Simulation summary

When niobium mononitride (Fm3̄m, no. 225) (under [221] uniaxial tensile stress) is calculated with DFT-r2SCAN (remark: in r2SCAN the structure is unstable, or nearly so, even before it's strained), the volume strain ε_V in tension at ε = 8.8% is 1.6 % and the volume strain ε_V in tension at ε = 10% is 1.3 %.
We ran DFT-r2SCAN on ruthenium metal (Fm3̄m, no. 225) (isotropic in-plane tensile strain, (100) orientation, out-of-plane lattice spacing optimized) (remark: run without spin, though a magnetic state lies lower at the highest stress; past the first instability in r2SCAN) and found that its relative volume change at 13% biaxial strain is 11.2 % and its relative volume change at 14% biaxial strain is 0.6 %.
We ran DFT-r2SCAN on zirconium disilicide (Cmcm, no. 63) (C49-type, c < a < b, uniaxial tensile stress along [010], other stress components zero) and found that its volume strain ε_V in tension at ε = 15% is 8.7 %, its volume strain ε_V in tension at ε = 17.5% is 9.9 %, its volume strain ε_V in tension at ε = 20% is 10.9 % and its volume strain ε_V in tension at ε = 22.5% is 11.6 %.
We ran DFT-r2SCAN on a periodically ordered alloy containing 1 Ti_Ge per 16 Ge lattice sites in germanium (Fd3̄m, no. 227) (Ge₁₅Ti (F4̄3m), uncharged cell, pure shear stress on (111) along [112̄], other stresses zero) and found that its change in volume when sheared to 21% strain is -1.0 %, its change in volume when sheared to 24.5% strain is -1.6 % and its change in volume when sheared to 26.2% strain is -2.0 %.
When tin(IV) sulfide (P3̄m1, no. 164) (1T polytype, uniaxial tension along [21̄1̄0], all other stress components relaxed) is calculated with r2SCAN+rVV10 (remark: past the first instability in r2SCAN+rVV10), the volume strain ε_V in tension at ε = 32.5% is 8.1 % and the volume strain ε_V in tension at ε = 35% is 8.3 %.
When niobium trialuminide (I4/mmm, no. 139) (D0_22, uniaxial-strain loading perpendicular to (001), no lateral relaxation) is calculated with DFT-r2SCAN, the volume strain ε_V in tension at ε = 1.2% is 1.2 %, the volume strain ε_V in tension at ε = 3% is 3.0 %, the volume strain ε_V in tension at ε = 6% is 6.0 %, the volume strain ε_V in tension at ε = 9% is 9.0 %, the volume strain ε_V in tension at ε = 12% is 12.0 % and the volume strain ε_V in tension at ε = 15% is 15.0 %.
We ran DFT-r2SCAN on titanium disilicide (Cmcm, no. 63) (C49, axes ordered a < c < b, [100] uniaxial tension, transverse and shear stresses relaxed) (remark: past the first instability in r2SCAN) and found that its volume strain ε_V in tension at ε = 15% is 6.9 %, its volume strain ε_V in tension at ε = 17.5% is 7.1 %, its volume strain ε_V in tension at ε = 20% is 7.2 % and its volume strain ε_V in tension at ε = 22.5% is 6.9 %.
We ran DFT-r2SCAN on table salt (Fm3̄m, no. 225) (sheared along [112̄] on (111), cell otherwise free to relax) (remark: past the first instability in r2SCAN) and found that its change in volume when sheared to 49% strain is 22.8 %.
We ran DFT-r2SCAN on cobalt monoaluminide (Pm3̄m, no. 221) (one-dimensional strain normal to (100), laterally clamped) (remark: run without spin, though a magnetic state lies lower at the highest stress; past the first instability in r2SCAN) and found that its volume strain ε_V in tension at ε = 30% is 30.0 %, its volume strain ε_V in tension at ε = 33% is 33.0 %, its volume strain ε_V in tension at ε = 36% is 36.0 %, its volume strain ε_V in tension at ε = 39% is 39.0 %, its volume strain ε_V in tension at ε = 42% is 42.0 % and its volume strain ε_V in tension at ε = 45% is 45.0 %.
When PtAl2 (Fm-3m) (fluorite-type structure, in tension along [221], other stresses relaxed) is calculated with DFT-r2SCAN, the volume strain ε_V in tension at ε = 1% is 0.3 %, the volume strain ε_V in tension at ε = 2.5% is 0.8 %, the volume strain ε_V in tension at ε = 5% is 1.6 %, the volume strain ε_V in tension at ε = 7.5% is 2.3 % and the volume strain ε_V in tension at ε = 10% is 2.7 %.
We ran DFT-r2SCAN on tantalum mononitride (P6̄2m, no. 189) (ε polymorph, pulled along [0001] with the five other stress components held at zero) and found that its volume strain ε_V in tension at ε = 15% is 8.5 % and its volume strain ε_V in tension at ε = 17.5% is 10.1 %.
When tungsten monocarbide (P6̄m2, no. 187) (WC-type crystal, [0001] tensile test, cell otherwise free to relax) is calculated with DFT-r2SCAN (remark: past the first instability in r2SCAN), the volume strain ε_V in tension at ε = 15% is 10.2 %, the volume strain ε_V in tension at ε = 17.5% is 12.0 %, the volume strain ε_V in tension at ε = 20% is 13.7 %, the volume strain ε_V in tension at ε = 22.5% is 15.1 %, the volume strain ε_V in tension at ε = 25% is 16.4 % and the volume strain ε_V in tension at ε = 27.5% is 17.7 %.